[DFT-HSE06] monoclinic K2NiPbO4 (space group #10), AFM, alternating (010) planes: net magnetic moment μ = 0.00 μB per atom
[AM05] monoclinic CoRu5Sn6 (space group #12): net magnetic moment μ = 0.23 μB per atom